crystal & system & functional & remark & result \\
\hline
non-crystalline In-Ga oxide of metal composition In:Ga = 1:5 & Ga atom (bonded to 4 O; 1.75 Å from the defect) at an O vacancy (charge +2; the missing O was bonded to 1 In and 2 Ga; nearest metals Ga at 1.7 Å, Ga at 2.3 Å, In at 2.5 Å, Ga at 3.0 Å and Ga at 3.2 Å) & r2SCAN & such values missed their lab check; a learned potential made the glass & C_Q (e²qQ/h) of ⁷¹Ga 11.0 MHz; asymmetry parameter η of the electric field gradient tensor 0.52 \\
amorphous indium gallium zinc oxide with an atomic ratio of In:Ga:Zn = 1:4:1 & Ga atom (bonded to 5 O; to 4 O without the defect; 2.47 Å from the defect) at interstitial H (charge -1; as a hydroxyl; nearest metals Ga at 2.5 Å, Zn at 2.5 Å, Ga at 2.5 Å, Ga at 2.5 Å and Ga at 2.7 Å) & HSE06 on r2SCAN geometries & such values missed their lab check; a learned potential made the glass; metals trap two of the electrons, and in HSE06 such forms are almost never as stable as charge +1; includes a lasting rearrangement of the glass & C_Q (e²qQ/h) of ⁷¹Ga -5.8 MHz \\